According to r2SCAN, a neutral Si vacancy in Sc2Co2Si (P-1) (30-atom cell, from the pure elements) has a defect formation energy of 3.81 eV. According to vdW-DF2, the (10-10) hexagonal CdSe surface (film thickness 3.7 Å) has an ionization energy of 5.79 eV. In experiments on CdSe (wurtzite, P63mc), the ionisation energy is 6.62 eV (photothreshold).